Computed values

* GeWO4 (C2/m): r²SCAN+rVV10 incompressibility 284 GPa
* Ge2 Si1 Sn1 (Pc, No. 7): r2SCAN meta-GGA incompressibility 68 GPa
* Ca8 In2 O11 (P-1, No. 2): r2SCAN meta-GGA incompressibility 112 GPa
* Ba1 Hf2 In2 O12 Rb3 Sb1 (P3m1, No. 156): DFT (PBEsol) incompressibility 137 GPa
* Co3 Ir1 Ni2 (Amm2, No. 38): r2SCAN meta-GGA incompressibility 238 GPa
* Ir1 Ru3 Te8 (Pnma, No. 62): r2SCAN meta-GGA incompressibility 108 GPa
* Ga2 Li5 Sb1 Se8 (P-42m, No. 111): r²SCAN+rVV10 incompressibility 37 GPa
* Mn8 O40 Si15 V1 (P-1, No. 2): r²SCAN+U incompressibility 151 GPa
* CsHf3N4 (R-3m): r2SCAN meta-GGA incompressibility 154 GPa
* C2 La1 Th1 (R-3m, No. 166): r²SCAN+rVV10 incompressibility 116 GPa
* Al3 Ba1 Si1 (P4/nmm, No. 129): r2SCAN meta-GGA incompressibility 58 GPa
* In31CmO48 (R-3, No. 148): r2SCAN meta-GGA incompressibility 167 GPa
* Ce1 F6 Li1 Rb2 (Fm-3m, No. 225): r²SCAN+U incompressibility 41 GPa
* C1 Nb2 Tl1 (R-3m, No. 166): r2SCAN meta-GGA incompressibility 153 GPa
* B1 N3 Zn3 (P63/mmc, No. 194): r2SCAN meta-GGA incompressibility 140 GPa
* TiNb2O7 (C2/m): r²SCAN+U incompressibility 171 GPa
* Ca1 Ga1 Hf1 La1 O6 (Pc, No. 7): r2SCAN meta-GGA incompressibility 180 GPa
* Ge1 Na3 P3 Sn2 (Cm, No. 8): r²SCAN+rVV10 incompressibility 37 GPa
* Ba2 Cu1 Ir1 O6 (I4/m, No. 87): r²SCAN+U incompressibility 126 GPa
* Ti5Sb6 (P-31c): r2SCAN meta-GGA incompressibility 78 GPa
* Au1 Se4 Sn2 (R-3m, No. 166): r²SCAN+rVV10 incompressibility 45 GPa
* Ca1 Gd3 N4 (Pm-3m, No. 221): r2SCAN meta-GGA incompressibility 143 GPa
* Hf5Si3B (P63/mcm): r2SCAN meta-GGA incompressibility 156 GPa
* Br2 Ge3 I4 (P-3m1, No. 164): r²SCAN+D4 incompressibility 16 GPa
* Li7 N16 Ta11 (P2/m, No. 10): r2SCAN meta-GGA incompressibility 224 GPa
* Hf3 S8 Zr1 (R-3m, No. 166): r²SCAN+rVV10 incompressibility 50 GPa
* Cr1 Mn2 O6 Sb1 (R3, No. 146): r²SCAN+U incompressibility 165 GPa
* Ga4 K1 Na3 Te8 (P422, No. 89): r²SCAN+rVV10 incompressibility 26 GPa
* C8 K1 Nb12 Se8 (P3m1, No. 156): r2SCAN meta-GGA incompressibility 54 GPa
* Al5 As1 P4 (Cmc21, No. 36): r²SCAN+rVV10 incompressibility 89 GPa
* N-melilite (Y2Si3O3N4): DFT (PBEsol) incompressibility 165 GPa
* Cu44 Ge5 Ni1 (Pmm2, No. 25): DFT (PBEsol) incompressibility 159 GPa